First-principles data

formula  space group  case  functional  calculated band gap [eV]
WMo3  P2/m  -  DFT (PBEsol)  0.00
LaIr2As2  P4/nmm  (110) facet, 8.7 Å film  PW91  0.00